When wurtzite GaN doped with 16.7% In on the cation sites ((0001) film at 0% biaxial strain, one quasi-random Ga40In8N48 cell, single domain) is calculated with r2SCAN+rVV10 (remark: this method missed its lab check), the effective thin-film piezoelectric coefficient d<sub>33</sub>,f (substrate-clamped, along the surface normal) is 2.47 pm/V.

When wurtzite ZnO doped with 25% Ca on the cation sites ((0001) film at 0% biaxial strain, one quasi-random Zn36Ca12O48 cell, single domain) is calculated with r2SCAN+rVV10 (remark: this method missed its lab check), the effective thin-film piezoelectric coefficient d<sub>33</sub>,f (substrate-clamped, along the surface normal) is 13.40 pm/V.

When Al,F-codoped polar orthorhombic Hf<sub>0.5</sub>Zr<sub>0.5</sub>O<sub>2</sub> (Pca2₁) with Al on 12.5% of cation sites and F on 6.25% of anion sites (stress-free, one quasi-random Hf14Zr14Al4O60F4 cell, single domain, axis 1 the long one and 3 along the polarization as counted from fluorite) is calculated with LDA (remark: not checked against measurements; a more distorted form of the stress-free polar phase is lower), the d33,f (clamped film, along c) is -4.29 pm/V.

When polar orthorhombic HfO<sub>2</sub> (space group 29) with cation-site Mg at 3.12% and compensating O vacancies on 1.56% of the O sublattice ((111) film at +3% biaxial strain, one quasi-random Hf31MgO63 cell, single domain, axis 1 the long one and 3 along the polarization as counted from fluorite) is calculated with r2SCAN (remark: not checked against measurements; functionals disagree widely), the effective thin-film piezoelectric coefficient d<sub>33</sub>,f (substrate-clamped, along the surface normal) is 0.71 pm/V.

We ran LDA on zinc- and zirconium-codoped wurtzite AlN, with 16.7% and 16.7% of cation sites occupied, respectively ((0001) film at 0% biaxial strain, one quasi-random Al32Zn8Zr8N48 cell, single domain) (remark: the same calculation in r2SCAN+rVV10 missed its lab check) and found that its effective thin-film piezoelectric coefficient d<sub>33</sub>,f (substrate-clamped, along the surface normal) is 9.18 pm/V.

When polar orthorhombic Hf<sub>0.5</sub>Zr<sub>0.5</sub>O<sub>2</sub> (space group 29) with cation-site Lu at 6.25% and compensating O vacancies on 1.56% of the O sublattice ((001) film at 0% biaxial strain, one quasi-random Hf15Zr15Lu2O63 cell, single domain, axis 1 the long one and 3 along the polarization as counted from fluorite) is calculated with LDA (remark: not checked against measurements), the effective thin-film piezoelectric coefficient d<sub>33</sub>,f (substrate-clamped, along the surface normal) is -3.76 pm/V.

When wurtzite AlN with Mg on 16.7% of the cation sites and Ti on 16.7% of the cation sites ((0001) film at -3% biaxial strain, one quasi-random Al32Mg8Ti8N48 cell, single domain) is calculated with LDA (remark: the same calculation in r2SCAN+rVV10 missed its lab check), the effective thin-film piezoelectric coefficient d<sub>33</sub>,f (substrate-clamped, along the surface normal) is 3.68 pm/V.

When wurtzite Al<sub>0.75</sub>Sc<sub>0.25</sub>N doped with 16.7% La on the cation sites ((0001) film at 0% biaxial strain, one quasi-random Al28Sc12La8N48 cell, single domain) is calculated with PBEsol (remark: the same calculation in r2SCAN+rVV10 missed its lab check), the effective thin-film piezoelectric coefficient d<sub>33</sub>,f (substrate-clamped, along the surface normal) is 11.07 pm/V.

We ran PBEsol on polar orthorhombic ZrO<sub>2</sub> (space group 29) with cation-site Y at 6.25% and compensating O vacancies on 1.56% of the O sublattice ((111) film at +2% biaxial strain, one quasi-random Zr30Y2O63 cell, single domain, axis 1 the long one and 3 along the polarization as counted from fluorite) (remark: not checked against measurements) and found that its effective thin-film piezoelectric coefficient d<sub>33</sub>,f (substrate-clamped, along the surface normal) is 1.57 pm/V.

When wurtzite-structure AlN with 6.25% cation-site occupancy by silicon and 2.08% charge-compensating metal-site vacancies ((0001) film at +2% biaxial strain, one quasi-random Al44Si3N48 cell, single domain) is calculated with r2SCAN+rVV10 (remark: this method missed its lab check), the effective thin-film piezoelectric coefficient d<sub>33</sub>,f (substrate-clamped, along the surface normal) is 6.05 pm/V.

When polar orthorhombic ZrO<sub>2</sub> (space group 29) with cation-site Gd at 6.25% and compensating O vacancies on 1.56% of the O sublattice ((111) film at +1% biaxial strain, one quasi-random Zr30Gd2O63 cell, single domain, axis 1 the long one and 3 along the polarization as counted from fluorite) is calculated with r2SCAN+rVV10 (remark: not checked against measurements), the effective thin-film piezoelectric coefficient d<sub>33</sub>,f (substrate-clamped, along the surface normal) is 0.25 pm/V.

When polar orthorhombic HfO<sub>2</sub> (space group 29) with cation-site Sr at 3.12% and compensating O vacancies on 1.56% of the O sublattice ((111) film at +2% biaxial strain, one quasi-random Hf31SrO63 cell, single domain, axis 1 the long one and 3 along the polarization as counted from fluorite) is calculated with PBEsol (remark: not checked against measurements), the effective thin-film piezoelectric coefficient d<sub>33</sub>,f (substrate-clamped, along the surface normal) is -1.06 pm/V.

When polar orthorhombic HfO<sub>2</sub> (space group 29) with cation-site Ba at 3.12% and compensating O vacancies on 1.56% of the O sublattice ((001) film at +2% biaxial strain, one quasi-random Hf31BaO63 cell, single domain, axis 1 the long one and 3 along the polarization as counted from fluorite) is calculated with r2SCAN (remark: not checked against measurements), the effective thin-film piezoelectric coefficient d<sub>33</sub>,f (substrate-clamped, along the surface normal) is -7.08 pm/V.

We ran r2SCAN+rVV10 on wurtzite Al<sub>0.75</sub>Sc<sub>0.25</sub>N doped with 8.33% B on the cation sites ((0001) film at +3% biaxial strain, one quasi-random Al32Sc12B4N48 cell, single domain) (remark: this method missed its lab check) and found that its effective thin-film piezoelectric coefficient d<sub>33</sub>,f (substrate-clamped, along the surface normal) is 17.90 pm/V.

When o-ZrO<sub>2</sub> (Pca2₁, polar) ((001) film at +1% biaxial strain, single domain, axis 1 the long one and 3 along the polarization as counted from fluorite) is calculated with r2SCAN+rVV10 (remark: not checked against measurements), the effective thin-film piezoelectric coefficient d<sub>33</sub>,f (substrate-clamped, along the surface normal) is -5.51 pm/V.

When wurtzite GaN doped with 16.7% La on the cation sites ((0001) film at +3% biaxial strain, one quasi-random Ga40La8N48 cell, single domain) is calculated with r2SCAN+rVV10 (remark: this method missed its lab check), the effective thin-film piezoelectric coefficient d<sub>33</sub>,f (substrate-clamped, along the surface normal) is 4.85 pm/V.

When wurtzite AlN with Sc on 50% of the cation sites, with the dopants filling whole columns along c (stress-free, Al24Sc24N48 cell, single domain) is calculated with r2SCAN (remark: functionals disagree widely), the d33,f (clamped film, along c) is 22.82 pm/V.

When polar orthorhombic HfO<sub>2</sub> (space group 29) with a cation-site Ti fraction of 6.25% ((001) film at +1% biaxial strain, one quasi-random Hf30Ti2O64 cell, single domain, axis 1 the long one and 3 along the polarization as counted from fluorite) is calculated with r2SCAN+rVV10 (remark: not checked against measurements), the effective thin-film piezoelectric coefficient d<sub>33</sub>,f (substrate-clamped, along the surface normal) is -5.59 pm/V.

When polar orthorhombic ZrO<sub>2</sub> (space group 29) with cation-site Ca at 3.12% and compensating O vacancies on 1.56% of the O sublattice ((111) film at +2% biaxial strain, one quasi-random Zr31CaO63 cell, single domain, axis 1 the long one and 3 along the polarization as counted from fluorite) is calculated with r2SCAN+rVV10 (remark: not checked against measurements), the effective thin-film piezoelectric coefficient d<sub>33</sub>,f (substrate-clamped, along the surface normal) is 1.02 pm/V.

We ran LDA on polar orthorhombic Hf<sub>0.5</sub>Zr<sub>0.5</sub>O<sub>2</sub> (space group 29) with a cation-site Ti fraction of 12.5% ((111) film at 0% biaxial strain, one quasi-random Hf14Zr14Ti4O64 cell, single domain, axis 1 the long one and 3 along the polarization as counted from fluorite) (remark: not checked against measurements) and found that its effective thin-film piezoelectric coefficient d<sub>33</sub>,f (substrate-clamped, along the surface normal) is -2.14 pm/V.

We ran HSE06 on Al,Ce-codoped polar orthorhombic (Pca2_1) HfO<sub>2</sub> with Al on 12.5% and Ce on 6.25% of the cation sites and compensating vacancies on 3.12% of the O sites (stress-free, one quasi-random Hf26Al4Ce2O62 cell, single domain, axis 1 the long one and 3 along the polarization as counted from fluorite) (remark: not checked against measurements; the polar phase is strongly distorted) and found that its d33,f (clamped film, along c) is -8.52 pm/V.

We ran r2SCAN on polar orthorhombic Hf<sub>0.5</sub>Zr<sub>0.5</sub>O<sub>2</sub> (space group 29) with cation-site Sc at 6.25% and compensating O vacancies on 1.56% of the O sublattice ((001) film at -3% biaxial strain, one quasi-random Hf15Zr15Sc2O63 cell, single domain, axis 1 the long one and 3 along the polarization as counted from fluorite) (remark: not checked against measurements; functionals disagree widely) and found that its effective thin-film piezoelectric coefficient d<sub>33</sub>,f (substrate-clamped, along the surface normal) is -0.34 pm/V.

When calcium- and zirconium-codoped wurtzite AlN, with 16.7% and 16.7% of cation sites occupied, respectively ((0001) film at -3% biaxial strain, one quasi-random Al32Ca8Zr8N48 cell, single domain) is calculated with r2SCAN (remark: the same calculation in r2SCAN+rVV10 missed its lab check), the effective thin-film piezoelectric coefficient d<sub>33</sub>,f (substrate-clamped, along the surface normal) is 3.58 pm/V.

When N-doped Pca2₁ HfO<sub>2</sub> with N substituting on 3.12% of the anion sublattice and compensating O vacancies on 1.56% of O sites ((111) film at +2% biaxial strain, Hf32O61N2 cell, single domain, axis 1 the long one and 3 along the polarization as counted from fluorite) is calculated with r2SCAN+rVV10 (remark: not checked against measurements), the effective thin-film piezoelectric coefficient d<sub>33</sub>,f (substrate-clamped, along the surface normal) is -0.53 pm/V.